Computed values

AuCuIn4 (I422); MACE-MPA-0 (machine-learned potential); V/N 22 Å3/atom
SrAg₂O₂ (I4₁/amd); DFT (PBEsol); wavenumber of the lowest-lying optical phonon at the Brillouin zone centre (negative if imaginary) 16.90 cm⁻¹; direction-averaged optical dielectric constant 6.324; long-wavelength index of refraction (isotropic average) 2.515